- PdBaTeO$_{6}$ (P312), T = 600 K: r2SCAN median v$_{g}$ (heat carriers, lowest-κ direction) 1.7 km s⁻¹, median τ of heat-carrying phonons along the direction of lowest κ 7.3 ps
- PrKS$_{2}$ (R-3m), T = 300 K: r2SCAN+rVV10 v$_{median}$ of heat carriers along the axis of largest κ 1.7 km s⁻¹, median lifetime of the phonons responsible for heat conduction along the easiest heat-flow direction 9.0 ps
- SrSb2O6 (P63/mcm), at 300 K: r2SCAN median v$_{g}$ (heat carriers, lowest-κ direction) 1.8 km s⁻¹, median τ of heat-carrying phonons along the direction of lowest κ 17 ps
- ZnCuYP$_{2}$ (P3m1), T = 300 K: r2SCAN v$_{median}$ of heat carriers along the axis of largest κ 2.1 km s⁻¹, median lifetime of the phonons responsible for heat conduction along the easiest heat-flow direction 13 ps